- NiScAs (space group #194): DFT (r2SCAN) formation energy from the elements -1.06 eV/atom
- Y2Co3Al9 (space group Cmcm): DFT (r2SCAN) formation energy from the elements -0.53 eV/atom
- CrSc₇O₁₂ (space group #15): hybrid DFT (HSE06) formation energy from the elements -3.56 eV/atom
- PtCaO₃ (space group #148): DFT (r2SCAN) formation energy from the elements -1.72 eV/atom
- AlSiS3 (space group P-1): optB86b-vdW formation energy from the elements -0.79 eV/atom
- LiMgGeO₅B (space group #55): r²SCAN+rVV10 formation energy from the elements -2.49 eV/atom
- In₂Se₂S (space group #160): r²SCAN+rVV10 formation energy from the elements -0.70 eV/atom
- Al₆Mg₄₉Ca₄ (space group #150): DFT (r2SCAN) formation energy from the elements -0.04 eV/atom